Calculations on Hf3TiCN3 (P4mm) (+1% biaxial strain in the (110) plane) with r2SCAN yield a strain normal to the (110) plane of -0.427 %.
With PBE, we obtain for rutile titanium dioxide (P4_2/mnm) ((110)-plane biaxial strain: +1.2%) a strain normal to the (110) plane of -0.419 %.
Calculations on BaMnAu2 (P4/mmm) ((110)-plane biaxial strain: +1%) with PBEsol yield a strain normal to the (110) plane of -0.802 %.
Calculations on HfTiNbN3 (I4mm) ((110)-plane biaxial strain: -1.5%) with PBEsol yield a strain normal to the (110) plane of 0.575 %.
With r2SCAN, we obtain for B2NAs (P-4m2) ((110)-plane biaxial strain: -0.5%) a strain normal to the (110) plane of 0.266 %.
Calculations on Na2Ti2Sb2O (I4/mmm) ((110)-plane biaxial strain: +1.2%) with PBE yield a strain normal to the (110) plane of -0.938 %.
Calculations on L12 NiPt3 (Pm-3m) (-1.2% biaxial strain in the (110) plane) with PBE (remark: doubtful) yield a strain normal to the (110) plane of 1.274 %.
Calculations on Ga3P2Sb (I-4m2) (-4.5% biaxial strain in the (110) plane) with PBEsol yield a strain normal to the (110) plane of 3.968 %.
Calculations on iron (Fe) (I4/mmm) ((110)-plane biaxial strain: -1.2%) with PBE yield a strain normal to the (110) plane of 1.307 %.
With PBEsol, we obtain for TiVO4 (I-4m2) ((110)-plane biaxial strain: +1.5%) a strain normal to the (110) plane of -1.573 %.
Calculations on TaNbC2 (P4/mmm) ((110)-plane biaxial strain: -0.75%) with PBEsol yield a strain normal to the (110) plane of 0.231 %.
With PBE, we obtain for NaCuSe (P4/nmm) ((110)-plane biaxial strain: +2.4%) a strain normal to the (110) plane of -2.229 %.